First-principles data

[DFT (PBEsol)] Co2NiCu [P3m1], neutral Ni-on-Cu antisite, 36-atom cell: average outward displacement of the defect's nearest neighbors = -0.009 Å, maximum host-atom displacement = 0.017 Å
[HSE06 hybrid DFT] ordered Sr0.5Ca0.5Al2O4 [Imm2, orthorhombic], neutral O vacancy (VO) (site 2 of 3), 42 atoms per supercell: average outward displacement of the defect's nearest neighbors = -0.247 Å, maximum host-atom displacement = 0.280 Å